Compound & Case & Theory & Remark & Result \\
\hline
amorphous InGaZnO4 & O atom (neighbours Ga at 1.88 Å (which has 4 O), Zn at 1.95 Å (4 O), Ga at 1.98 Å (4 O), Zn at 2.26 Å (5 O)), quenched structure 5, no defects, broadening of 1 eV, energy axis shifted so the ZnO peak matches experiment & r2SCAN with a full core hole & such values missed their lab check; a learned potential made the glass & onset of the O K-edge absorption (where the cross-section reaches 0.25 Mb) 532.98 eV; centroid of the O K-edge absorption (over 528 to 548 eV) 538.48 eV; peak energy of the O K-edge absorption (the only peak) 534.9 eV \\
amorphous In-Ga-Zn oxide (In:Ga:Zn = 5:1:3) & O atom (neighbours Zn at 1.91 Å (which has 4 O), Zn at 2.00 Å (4 O), Zn at 2.03 Å (5 O), In at 2.12 Å (5 O)), defect-free, quenched sample 1, 1 eV broadening, energy scale calibrated to ZnO's measured peak & LAK with a full core hole on r2SCAN geometries & such values missed their lab check; a learned potential made the glass & onset of the O K-edge absorption (where the cross-section reaches 0.25 Mb) 532.02 eV; centroid of the O K-edge absorption (over 528 to 548 eV) 538.53 eV; peak energy of the O K-edge absorption (1st of 2 peaks) 534.7 eV; peak energy of the O K-edge absorption (2nd of 2 peaks) 544.5 eV \\